Compound	Space group	Case	Functional	Distance from the Li atom to its nearest neighbour, Se (charge +1) [Å]	Displacement of the Li atom from the lattice site (charge +1) [Å]
MgZn7Se8	F-43m	Li on Mg's site, an ordered alloy	HSE06	2.34	0.48